WMoN2 in P63/mmc, +3% uniaxial strain along [1-100], other dimensions held / LDA / density of states within about 0.2 eV of the Fermi energy: 0.376 states/eV per atom / longitudinal stress in uniaxial tension (+) or compression (−): 18.58 GPa
BaAl4 in I4/mmm, No. 139, under biaxial strain of +4.5% in the (001) plane / RPBE / density of states within about 0.2 eV of the Fermi energy: 0.348 states/eV per atom / total energy per atom referenced to zero strain: 23.82 meV/atom / mean in-plane stress σ_∥ (positive = tensile): 3.121 GPa
Hf2TiC3 in P-3m1, No. 164, under biaxial strain of -1.5% in the (0001) plane / GGA-PBE / density of states within about 0.2 eV of the Fermi energy: 0.146 states/eV per atom / total energy per atom referenced to zero strain: 9.263 meV/atom / mean in-plane stress σ_∥ (positive = tensile): -8.305 GPa
LuSmIn2 in Fm-3m, No. 225 / GGA-PBE (remark: not the ground state) / density of states within about 0.2 eV of the Fermi energy: 2.405 states/eV per atom / mean Fermi speed: 1.321 10⁵ m/s / electron spin polarization in an energy window around E_F: 75.17 % / largest local magnetic moment (spin contribution): 5.700 μ_B
1T-titanium diselenide in P-3m1, No. 164, under 2 GPa pressure / MS2 / density of states within about 0.2 eV of the Fermi energy: 0.258 states/eV per atom / mean Fermi speed: 4.363 10⁵ m/s
TiNbMo2 in C2/m, No. 12 / revTPSS / density of states within about 0.2 eV of the Fermi energy: 1.076 states/eV per atom / mean Fermi speed: 4.588 10⁵ m/s
Mn2Pt3Ni3 in P4mm, No. 99 / r²SCAN / density of states within about 0.2 eV of the Fermi energy: 0.498 states/eV per atom / electron spin polarization in an energy window around E_F: -18.53 % / largest local magnetic moment (spin contribution): 3.812 μ_B
SnSi2 in Fm-3m, No. 225 / SCAN / density of states within about 0.2 eV of the Fermi energy: 0.566 states/eV per atom / mean Fermi speed: 11.43 10⁵ m/s
Re3Mn3In2C2 in P4mm, No. 99 / r²SCAN (remark: not the ground state) / density of states within about 0.2 eV of the Fermi energy: 0.613 states/eV per atom / electron spin polarization in an energy window around E_F: -32.32 % / largest local magnetic moment (spin contribution): 3.167 μ_B
WHfO4 in Cmmm, No. 65, under biaxial strain of -1.2% in the (001) plane / WC / density of states within about 0.2 eV of the Fermi energy: 0.761 states/eV per atom
ruthenium metal in Fm-3m, No. 225 / GGA-PBEsol / density of states within about 0.2 eV of the Fermi energy: 1.023 states/eV per atom / mean Fermi speed: 7.127 10⁵ m/s
Hf2ZrTiN4 in Cmmm, No. 65, under 2 GPa pressure / GGA-PBEsol / density of states within about 0.2 eV of the Fermi energy: 0.347 states/eV per atom
L11 NiCu in R-3m / LDA (VWN) / density of states within about 0.2 eV of the Fermi energy: 0.842 states/eV per atom / mean Fermi speed: 3.541 10⁵ m/s
NiAs-type scandium monotelluride in P6_3/mmc, No. 194, under biaxial strain of +1% in the (0001) plane / AM05 / density of states within about 0.2 eV of the Fermi energy: 0.756 states/eV per atom / total energy per atom referenced to zero strain: 1.098 meV/atom / mean in-plane stress σ_∥ (positive = tensile): 0.649 GPa
WGe in P-6m2, No. 187 / rSCAN / density of states within about 0.2 eV of the Fermi energy: 0.278 states/eV per atom / mean Fermi speed: 4.939 10⁵ m/s
Co2Cu in P4/mmm, No. 123, fixed Ga2Cu cell / GGA-PBEsol / density of states within about 0.2 eV of the Fermi energy: 2.070 states/eV per atom / mean Fermi speed: 1.728 10⁵ m/s / electron spin polarization in an energy window around E_F: -83.20 % / largest local magnetic moment (spin contribution): 1.935 μ_B
Li3Cr2Zn3 in P4mm / LDA / density of states within about 0.2 eV of the Fermi energy: 0.544 states/eV per atom / electron spin polarization in an energy window around E_F: -18.09 % / largest local magnetic moment (spin contribution): 3.778 μ_B
Na2PdH2 in I4/mmm, No. 139 / WC / density of states within about 0.2 eV of the Fermi energy: 0.082 states/eV per atom
HgBiS2 in P3m1, No. 156 / vdW-DF-cx / density of states within about 0.2 eV of the Fermi energy: 0.421 states/eV per atom / mean Fermi speed: 4.303 10⁵ m/s
LiLaSnP2 in Pmmm, No. 47 / GGA-PBEsol / density of states within about 0.2 eV of the Fermi energy: 0.291 states/eV per atom
CoAl3 in P-6m2, No. 187 / GGA-PBEsol / density of states within about 0.2 eV of the Fermi energy: 0.598 states/eV per atom / mean Fermi speed: 3.979 10⁵ m/s / electron spin polarization in an energy window around E_F: -12.44 % / largest local magnetic moment (spin contribution): 0.455 μ_B
SrGeCO in P3m1, No. 156 / r²SCAN / density of states within about 0.2 eV of the Fermi energy: 0.934 states/eV per atom / mean Fermi speed: 2.025 10⁵ m/s
cobalt aluminide in P2_13, No. 198, fixed CoSi cell / GGA-PBE / density of states within about 0.2 eV of the Fermi energy: 0.670 states/eV per atom
CsCl-type CaTl in Pm-3m, +2.25% shear strain between [001] and [110] / PBE+D3(BJ) / density of states within about 0.2 eV of the Fermi energy: 0.484 states/eV per atom / mean Fermi speed: 9.298 10⁵ m/s / total energy per atom referenced to zero strain: 1.550 meV/atom / σ_shear: 0.768 GPa